First-principles data

LiTl4F5 (I4/m) was studied in DFT (r2SCAN), where its magnetic moment equals 0.00 Bohr magnetons per atom. Within DFT (r2SCAN), BPt4 (Pmma) is found to have a magnetic moment of 0.00 Bohr magnetons per atom. Within r2SCAN+rVV10, CsSnICl2 (P4/mbm) is found to have a magnetic moment of 0.00 Bohr magnetons per atom. double perovskite AgAuCl6Cs2 (I4/mmm) was studied in DFT (r2SCAN), where its magnetic moment equals 0.00 Bohr magnetons per atom. NaAl2TaN4 (R-3m) was studied in DFT (r2SCAN), where its magnetic moment equals 0.00 Bohr magnetons per atom. lead hydroxyiodide (Pb(OH)I) (Pnma) was studied in r2SCAN+rVV10, where its magnetic moment equals 0.00 Bohr magnetons per atom. niobium pentoxide (Nb2O5) (C2) was studied in DFT (r2SCAN), where its magnetic moment equals 0.00 Bohr magnetons per atom. TiZr5 (P-62m) was studied in DFT (r2SCAN), where its magnetic moment equals 0.00 Bohr magnetons per atom. Ca5Ga2N4 (Cmce) was studied in DFT (r2SCAN), where its magnetic moment equals 0.06 Bohr magnetons per atom. YSn4Sb5 (R-3m) was studied in DFT (r2SCAN), where its magnetic moment equals 0.00 Bohr magnetons per atom. beryllium metaphosphate (BeP2O6) (C2/m) was studied in r2SCAN+rVV10, where its magnetic moment equals 0.00 Bohr magnetons per atom. Within DFT (r2SCAN), CoCuO2 delafossite is found to have a magnetic moment of 0.00 Bohr magnetons per atom. Within r2SCAN+rVV10, BiCuI (R-3m) is found to have a magnetic moment of 0.00 Bohr magnetons per atom. Within r2SCAN+rVV10, CaPPt (P-6m2) is found to have a magnetic moment of 0.00 Bohr magnetons per atom. AuCsNa (Cmcm) was studied in DFT (r2SCAN), where its magnetic moment equals 0.00 Bohr magnetons per atom. Within DFT (r2SCAN), Bi2BrInO4 (P4/mmm) is found to have a magnetic moment of 0.00 Bohr magnetons per atom.